{"compound": "TiWO5", "space_group": "P-1, no. 2", "method": "HSE", "static dielectric constant κ": 33.3}
{"compound": "Li5Sc4TiIr4TlSn5", "space_group": "I-4, no. 82", "method": "r2SCANh", "static dielectric constant κ": 29.3}